| Formula | Space group | Functional | Result |
|---|---|---|---|
| trigonal MnPtRhO$_6$ | No. 163 | DFT-r2SCAN | principal EFG component V$_{zz}$ at the Mn site 0.24 ×10²¹ V/m²; EFG asymmetry (Mn) 0.00; abs(C$_Q$) for Mn 1.94 MHz; highest zero-field quadrupole resonance frequency of the Mn nuclei 0.582 MHz; principal EFG component V$_{zz}$ at the Rh site 6.14 ×10²¹ V/m²; EFG asymmetry (Rh) 0.00 |
| trigonal GdHBrCl | No. 164 | r2SCAN+rVV10 | principal EFG component V$_{zz}$ at the Gd site 11.3 ×10²¹ V/m²; EFG asymmetry (Gd) 0.00; abs(C$_Q$) for Gd 346 MHz; highest zero-field quadrupole resonance frequency of the Gd nuclei 173 MHz; principal EFG component V$_{zz}$ at the H site -0.51 ×10²¹ V/m²; EFG asymmetry (H) 0.00 |
| tetragonal Rb$_2$BaU$_2$S$_7$ | No. 139 | r2SCAN+rVV10 | principal EFG component V$_{zz}$ at the Rb site -0.52 ×10²¹ V/m²; EFG asymmetry (Rb) 0.00; abs(C$_Q$) for Rb 1.67 MHz; highest zero-field quadrupole resonance frequency of the Rb nuclei 0.833 MHz; principal EFG component V$_{zz}$ at the Ba site -0.44 ×10²¹ V/m²; EFG asymmetry (Ba) 0.00 |
| FrRbO2 | C2/c | r2SCAN+rVV10 | principal EFG component V$_{zz}$ at the O site 29.2 ×10²¹ V/m²; EFG asymmetry (O) 0.04; abs(C$_Q$) for O 18.1 MHz; highest zero-field quadrupole resonance frequency of the O nuclei 5.42 MHz |
| tetragonal Ti$_2$FePd$_9$ | No. 123 | DFT-r2SCAN | principal EFG component V$_{zz}$ at the Ti site 0.03 ×10²¹ V/m²; principal EFG component V$_{zz}$ at the Fe site -0.17 ×10²¹ V/m²; EFG asymmetry (Fe) 0.38 |
| orthorhombic SrZnAl | No. 62 | DFT-r2SCAN | principal EFG component V$_{zz}$ at the Sr site 3.49 ×10²¹ V/m²; EFG asymmetry (Sr) 0.22; abs(C$_Q$) for Sr 25.7 MHz; highest zero-field quadrupole resonance frequency of the Sr nuclei 4.27 MHz; principal EFG component V$_{zz}$ at the Zn site 2.14 ×10²¹ V/m²; EFG asymmetry (Zn) 0.66 |
| Sc2Au2Al | P4/mbm | DFT-r2SCAN | principal EFG component V$_{zz}$ at the Sc site 2.72 ×10²¹ V/m²; EFG asymmetry (Sc) 0.64; abs(C$_Q$) for Sc 14.4 MHz; highest zero-field quadrupole resonance frequency of the Sc nuclei 2.96 MHz; principal EFG component V$_{zz}$ at the Al site 1.64 ×10²¹ V/m²; EFG asymmetry (Al) 0.00 |
| tetragonal VPd$_9$Cu$_2$ | No. 123 | DFT-r2SCAN | principal EFG component V$_{zz}$ at the V site -0.97 ×10²¹ V/m²; EFG asymmetry (V) 0.00; abs(C$_Q$) for V 1.22 MHz; highest zero-field quadrupole resonance frequency of the V nuclei 0.262 MHz; principal EFG component V$_{zz}$ at the Cu site 0.27 ×10²¹ V/m²; EFG asymmetry (Cu) 0.00 |
| orthorhombic Ca$_3$Ag$_3$P | No. 63 | DFT-r2SCAN | principal EFG component V$_{zz}$ at the P site 0.71 ×10²¹ V/m²; EFG asymmetry (P) 0.20 |
| orthorhombic Mg$_2$Pd$_3$Zn$_3$ | No. 47 | DFT-r2SCAN | principal EFG component V$_{zz}$ at the Mg site 0.55 ×10²¹ V/m²; EFG asymmetry (Mg) 0.73; abs(C$_Q$) for Mg 2.64 MHz; highest zero-field quadrupole resonance frequency of the Mg nuclei 0.730 MHz |
| triclinic Ba$_2$Co$_2$Ge$_2$N | No. 2 | DFT-r2SCAN | principal EFG component V$_{zz}$ at the N site -2.56 ×10²¹ V/m²; EFG asymmetry (N) 0.76; abs(C$_Q$) for N 1.27 MHz; highest zero-field quadrupole resonance frequency of the N nuclei 1.19 MHz |
| cubic Zr$_6$InGa | No. 200 | DFT-r2SCAN | principal EFG component V$_{zz}$ at the Zr site 10.5 ×10²¹ V/m²; EFG asymmetry (Zr) 0.11; abs(C$_Q$) for Zr 44.8 MHz; highest zero-field quadrupole resonance frequency of the Zr nuclei 13.4 MHz; principal EFG component V$_{zz}$ at the In site 0.00 ×10²¹ V/m²; principal EFG component V$_{zz}$ at the Ga site 0.00 ×10²¹ V/m² |